When Mn5Si3C (space group P63/mcm) is calculated with r²SCAN, the maximum local moment m_max is 2.56 μB, the volume magnetization μ0M is 1.38 T, the absolute value of the spin polarization at EF is 44 % and the min(E_non-FM) − EFM is 48 meV per magnetic atom.
When Mg2O (space group P-6m2) is calculated with r²SCAN, the net spin moment is 0.00 μ_B/atom.